DFT results

| Crystal | Functional | Remark | Result |
|---|---|---|---|
| the reaction TaI* + H* → Ta* + HI* on Al-terminated Al3Ta(110) | rev-vdW-DF2 | - | Ta-I distance in the transition state (breaking bond) 5.64 Å; I-H distance in the transition state (forming bond) 1.68 Å; magnitude of the transition state's imaginary frequency (rigid slab) 118 cm-1; net Bader charge on the adsorbate in the transition state -0.56 e; zero-point correction to the forward barrier -0.04 eV |
| Ta(NH2)I3(ads) → Ta(NH2)I2(ads) + I(ads) on ε-TaN(10-11) (N termination) | rev-vdW-DF2 | further bonds break past the saddle | Ta-I distance in the transition state (breaking bond) 3.41 Å; magnitude of the transition state's imaginary frequency (rigid slab) 34 cm-1; net Bader charge on the adsorbate in the transition state -0.51 e; zero-point correction to the forward barrier 0.00 eV |